{"compound": "Mo at the Σ5 [001] symmetric tilt grain boundary with (210) boundary plane in fcc Ir", "system": "substituting for Ir, 3.03 solute atoms per nm²", "method": "PBEsol with spin–orbit coupling + Landauer transport", "remark": "the same calculation in r2SCAN missed its lab check on pure metals' clean boundaries; may not be converged", "change in specific resistance relative to the clean grain boundary [fΩ m²]": 0.189, "resistance-area product [fΩ m²]": 0.685, "mean electron reflection probability [%]": 57.3, "G/A (Landauer) [×10¹⁵ S/m²]": 0.8358}
{"compound": "S at the bcc Mo Σ13 (431)[-111] symmetric tilt boundary", "system": "substituting on the most compressed Mo site, one solute atom per 1.01 nm²", "method": "r2SCAN meta-GGA", "remark": "this method missed its lab check", "solute binding energy relative to a substitutional site in bulk Mo, negative if bound [eV]": -1.94}
{"compound": "gas-phase dissociation In(NMe2)2 → In(NMe2) + NMe2", "method": "B2GP-PLYP-D3(BJ)//ωB97X-D3(BJ)", "remark": "not checked against measurements", "bond dissociation energy (BDE) at 0 K [eV]": 0.58}
{"compound": "ClF3 on β-Si3N4(0001) with surface coverages of 6.0 NH2/nm² and 6.0 NH/nm²", "system": "coverage 0.67 per nm², intact", "method": "RPBE-D3//r2SCAN+rVV10", "remark": "not checked against measurements; at best metastable, as a reacted form is lower in r2SCAN+rVV10", "adsorption energy (negative if bound) [eV]": -1.36}